At the r2SCAN+rVV10 level, the band of the Si-O stretch of OH bonded to Si (one mode per cell) at the reacting site after the step B-O-H* + Hf(NMe2)4 → B-O-Hf(NMe2)3* + HNMe2 (earlier: BCl3 binds at O-H and loses Cl as HCl, then H2O replaces the grafted group's Cl with OH, releasing HCl (twice)) on alpha-cristobalite SiO2 (101) surface carrying 4.9 × 10¹⁴ single silanols/cm² (A_cell = 1.6 nm²) (remark: not checked against measurements; the product may have lower forms) shows an infrared intensity I⊥ (per cell, field perpendicular to the surface plane) of 210 km/mol.